Calculated properties

Formula  Symmetry  Method  Layer-to-layer distance in the crystal [Å]  Nearest atom-pair distance across the interlayer gap [Å]
C7H8KNO3  P21/c  r2SCAN+rVV10  14.48  2.23